compound & symmetry & system & theory & remark & result \\
\hline
monoclinic AlSBr & C2/m & Cd at the Al position, 1 out of 12 & HSE06+D3(BJ) & doubtful: it includes the strain energy of another functional's geometry & substitution energy 3.0 eV \\
rhombohedral Ca$_{4}$RuO$_{6}$ & R-3c & - & r2SCAN & - & volume 13 Å³/atom \\
TaNb2W3 & P4/mmm & (110) surface, 9.1 Å film & r²SCAN+SOC & - & work function 4.7 eV \\
hexagonal VS & P-6m2 & neutral vanadium monovacancy, S-rich case, periodic cell with 36 atoms & r²SCAN-L & doubtful: it includes the strain energy of another functional's geometry & formation energy -1.4 eV \\